First-principles data

Mg2AuAlTe4 (magnesium gold aluminum telluride) (space group I-42m, tetragonal)
functional: MACE-MPA-0 (machine-learned potential)
C44: 16.03 GPa
ν_VRH: 0.368
aggregate compressional wave velocity V_P: 3.363 km s⁻¹
aggregate shear-wave velocity V_S: 1.537 km s⁻¹
elastic-constant Debye temperature T_D: 161.2 K

orthorhombic Ag3Sn, -1% biaxial strain in the (100) plane
functional: r2SCAN meta-GGA
density of states within about 0.2 eV of the Fermi energy: 0.264 states/eV per atom
strain energy: 1.493 meV/atom
avg. in-plane stress (+ = tension): -1.232 GPa

NaLiCa2Cl6 (sodium lithium calcium chloride) (space group R3, rhombohedral)
functional: HSE06+BSE
E_B of the lowest-lying direct exciton: 0.984 eV
energy of the lowest optically active exciton: 6.102 eV
refractive index at 589 nm including excitonic effects: 1.795

BeZn2Se2Te (space group P3m1, trigonal)
functional: r2SCAN meta-GGA
hole effective mass (harmonic mean over directions): 0.335 mₑ

Cr4AgZnO8 (space group F-43m)
functional: r2SCAN meta-GGA
mass per unit volume: 5.593 g/cm3
nearest-neighbor distance averaged over all atoms: 1.982 Å
lattice constant a: 8.457 Å
⟨d_NN⟩ (O site, 4-fold coordination): 2.007 Å

WInOBr4 (space group C2/m, monoclinic)
functional: r²SCAN+rVV10
formation energy per atom: -1.1 eV/atom

Cu3AgSn5 intermetallic (space group I-4m2, tetragonal), on the lattice of Cu3AgIn5
functional: vdW-DF2
calculated band gap E_g: 0.0 eV

Mg3In2O6 (space group R3m)
functional: HSEsol
calculated band gap E_g: 2.9 eV

Sc2TaNbO8 (scandium tantalum niobium oxide) (space group Pnc2, orthorhombic), at 8 GPa
functional: HSE06 hybrid DFT
calculated band gap E_g: 4.6 eV

K3GaP2 (space group C2/c)
functional: SCAN
remark: doubtful: it includes the strain energy of another functional's geometry
formation energy per atom: -0.5 eV/atom

MgCd2Hg2Se5 (magnesium cadmium mercury selenide) (space group R3m, rhombohedral)
functional: PET-OMat-S+D3(BJ) (machine-learned potential)
mean atomic volume: 28 A^3/atom

MnAu2In intermetallic (space group Pmmm, orthorhombic)
functional: MACE-MPA-0 (machine-learned potential)
bulk modulus K: 94 GPa

MgRh4Al3 intermetallic (space group I4/mmm, tetragonal)
functional: MGGAC
density of states within about 0.4 eV of the Fermi energy: 0.185 states/eV per atom

N-Nb2O5, -3.6% biaxial strain in the (001) plane
functional: r2SCAN meta-GGA
remark: doubtful: the cell isn't fully relaxed
calculated band gap E_g: 2.4 eV
lab value: unstrained Nb2O5 (U3O8 type): band gap = 3.3 eV

PdAuAl2 intermetallic (space group P-3m1, trigonal)
functional: MACE-MPA-0 (machine-learned potential)
formation energy per atom: -0.5 eV/atom

Pb2GeI6 (space group R-3m, rhombohedral)
functional: rVV10
bulk modulus K: 18 GPa

ZrHg2Sb (zirconium mercury antimonide) (space group I-4m2, tetragonal)
functional: HSE06 hybrid DFT
mean atomic volume: 22 A^3/atom

YAuZn intermetallic (space group Pnma, orthorhombic)
functional: HSE12s+SOC
density of states within about 0.4 eV of the Fermi energy: 0.520 states/eV per atom

C10H10Ru (space group Pnma), +3% shear strain between [100] and [001]
functional: optB88-vdW
conduction-band effective mass: 1.38 mₑ

Pb2SnSSe2 (space group P-3m1, trigonal)
functional: PET-MAD-S 1.6 (machine-learned potential)
mean atomic volume: 28 A^3/atom

MnCoNi4 (space group Pmmm)
functional: DFT-LDA
density of states within about 0.2 eV of the Fermi energy: 1.372 states/eV per atom
spin polarization ratio near the Fermi energy: 4.37 %
maximum local spin moment: 1.664 μ_B

MoNi3 intermetallic (space group P63/mmc, hexagonal)
functional: r2SCAN meta-GGA
bulk modulus K: 251 GPa

GeSb4STe6 (space group P-3m1, trigonal)
functional: OFR2
remark: doubtful: it includes the strain energy of another functional's geometry
formation energy per atom: -0.1 eV/atom

SrSbS4 (space group P-1, triclinic)
functional: evGW0@r²SCAN
calculated direct gap E_g,dir: 2.072 eV

Cu2CoO3 (copper cobalt oxide) (space group Pmmn, orthorhombic)
functional: SCAN
remark: doubtful
density of states within about 0.4 eV of the Fermi energy: 0.219 states/eV per atom
spin polarization ratio near the Fermi energy: -5.09 %
maximum local spin moment: 2.584 μ_B

MgVF6 (magnesium vanadium fluoride) (space group Cm, monoclinic)
functional: MACE-MPA-0 (machine-learned potential)
max. Γ phonon freq. (computed cell): 673.6 1/cm
E_rel (reference: C2/m ordering, 100% unlike pairs): 77.04 meV/atom

Ba2Cu2MnO2Se2 (space group I4/mmm, tetragonal)
functional: PBEsol+DMFT
calculated band gap E_g: 1.4 eV

NbTiMoS6 (niobium titanium molybdenum sulfide) (space group P3m1, trigonal), -2% biaxial strain in the (0001) plane
functional: vdW-DF-C09
remark: doubtful: the average over energy may be far from the value at the Fermi level itself, and can even change the other way
density of states within about 0.2 eV of the Fermi energy: 0.411 states/eV per atom

Ba2LaRuO6 (barium lanthanum ruthenium oxide) (space group R-3, rhombohedral), +3% uniaxial strain along [0001]
functional: HSE06 hybrid DFT
mean transverse normal strain: -1.035 %

C5H5NO3S (space group P21/c, monoclinic), at 4 GPa
functional: TASK
remark: doubtful
hole effective mass (harmonic mean over directions): 6.486 mₑ

CrNi2Al3 intermetallic (space group P4/mmm, tetragonal)
functional: DFT (PBEsol)
remark: not the ground state
net magnetization: 0.0 μB/atom

ordered RbTe0.75Se0.25 (space group Pm, monoclinic), -3% biaxial strain in the (001) plane
functional: PET-OMAD-S+D3(BJ) (machine-learned potential)
mean atomic volume: 32 A^3/atom